Computed values

TiGeO₄ [Cmmm], -0.5% biaxial strain parallel to (010) by DFT (PBEsol) => volume per atom 9.8 A^3/atom
Ga₃P₂As [P3m1], -0.8% biaxial strain parallel to (0001) by DFT (PBEsol) => lattice constant a 3.865 angstrom, lattice parameter c 9.578 angstrom, density ρ 4.636 g cm⁻³, avg. NN distance r_NN 2.362 angstrom, shortest P nearest-neighbour distance 2.349 angstrom, longest P bond length in the first coordination shell 2.362 angstrom